SiO2(101) (α-cristobalite, 4.9 single silanols/nm²), reaction O-AlMe2* + H2O2 → O-AlMe(OMe)* + H2O (oxidant's insertion; following O-H* + AlMe3 → O-AlMe2* + CH4; the grafted Al is bonded to one O and one OH of the surface), periodic cell with a 1.63 nm² cross section by transition-state theory on r2SCAN+rVV10 (remark: not checked against measurements; a lower path may exist) → log10 of the rate constant of crossing the barrier in s⁻¹ (from the adsorbed state, 100 °C) 5.7, log10 of the rate constant of crossing the barrier in s⁻¹ (from the adsorbed state, 200 °C) 7.6, log10 of the rate constant of crossing the barrier in s⁻¹ (from the adsorbed state, 300 °C) 8.8, log10 of the rate constant of crossing the barrier in s⁻¹ (from the adsorbed state, 400 °C) 9.6